Q: What does r²SCAN+rVV10 give for Cs2Hg3I8·H2O (space group No. 8)?
A: The m_e* at 13° from [101] is 0.25 m_e, the m_e* at 11° from [10−1] is 0.35 m_e and the electron effective mass along b is 0.55 m_e.

Q: What does r²SCAN+rVV10 give for C10H14Cl2N8O3 (space group No. 2)?
A: The electron mass 8° off the a-axis is 1.9 m_e and the electron effective mass at 18° from the normal to the ac plane is 14 m_e.

Q: What does r²SCAN+rVV10 give for Na2PaTe3 (space group No. 12)?
A: The m_e* at 5° from [101] is 7.2 m_e, the m_e* at 5° from [10−1] is 10 m_e and the electron effective mass along b is 16 m_e.

Q: What does r²SCAN+rVV10 give for ClCoS (space group No. 12)?
A: The electron effective mass at 5° from the c axis is 0.47 m_e, the electron effective mass along b is 1.0 m_e and the electron eff. mass (5° off the (100) normal) is 2.4 m_e.

Task: estimate the r²SCAN+U result for FeIrO6Zn (space group No. 163).
Answer: ab-plane effective electron mass 2.6 m_e and electron mass parallel to the c-axis 3.4 m_e

Task: estimate the r²SCAN+rVV10 result for C6H6BBrO2 (space group P-1).
Answer: m_e* at 21° from [1−10] 1.3 m_e, m_e* at 11° from [110] 2.5 m_e and electron effective mass at 12° from the c axis 6.5 m_e

Task: estimate the DFT-r2SCAN result for Al2CO (space group Pna21).
Answer: electron mass parallel to the c-axis 0.28 m_e, electron effective mass along b 0.29 m_e and effective mass of electrons along the crystallographic a axis 0.33 m_e

Q: What does r²SCAN+U+rVV10 give for TlCaVCl6 (space group P312)?
A: The ab-plane effective electron mass is 46 m_e and the electron mass parallel to the c-axis is 8.0 m_e.